Computed values

| compound | symmetry | case | method | frequency ω at which the normalized cumulative κL of 100 nm grains reaches 50% [cm⁻¹] | frequency ω at which the normalized cumulative κL of 100 nm grains reaches 90% [cm⁻¹] |
|---|---|---|---|---|---|
| GaPdNiF6 | C2/c, No. 15 | temperature: 600 K | r²SCAN+U | 53 | 200 |